Calculated properties

DFT-r2SCAN gives Co8Pt3 [C2/m] a N(E) within ~0.4 eV of EF of 0.838 states/eV per atom, a spin polarisation near the Fermi level of -70.46 % and a largest local magnetic moment (spin contribution) of 2.064 μ_B.